Computed values

According to r2SCAN+rVV10, a C atom (bonded to 3 H and C; 3.8 Å above the adsorbate-free surface's top heavy atom; one of 2 alike) of intact adsorbed SiH2(NEt2)2 on amorphous SiO2 after drying, with 1.4 free OH/nm² and exposed, strained Si centers (coverage 0.69 per nm²) (remark: one small patch, and a learned potential made the glass; the surface is metastable, as it has a lower form; at best metastable, as a reacted form is lower) has a bond length d(C-H) of 1.09 angstrom and a d(C–C) of 1.52 angstrom.